DFT results

According to r2SCAN, Rb12Zn17SnS24 (space group C2) has a bulk modulus of 31 GPa.
At the r2SCAN level, Nb4Al4Si4C11 (space group P3m1) shows a bulk modulus of 229 GPa.
According to r2SCAN+rVV10, LuNb4Se8 (space group P63/mmc) has a bulk modulus of 69 GPa.
According to PBEsol, Li2ZnTi3O8 (space group P213) has a bulk modulus of 125 GPa.
At the r2SCAN level, RuSb2O6 (space group P42/mnm) shows a bulk modulus of 190 GPa.
According to r2SCAN, TaAu2 (space group I4/mmm) has a bulk modulus of 182 GPa.
At the r2SCAN level, La2Y5Hf6N15 (space group C2/m) shows a bulk modulus of 181 GPa.
At the r2SCAN level, AcIr2Si2 (space group P21/c) shows a bulk modulus of 149 GPa.
According to r2SCAN+U, Rb2Fe2SnSi5O16 (space group P1) has a bulk modulus of 52 GPa.
According to r2SCAN, RbZn2VMoO8 (space group R3) has a bulk modulus of 31 GPa.
According to r2SCAN, Ba3SiO4(O2) (space group C2/c) has a bulk modulus of 57 GPa.
At the r2SCAN+U level, Sr8Mn7TaSe8O48 (space group C2) shows a bulk modulus of 114 GPa.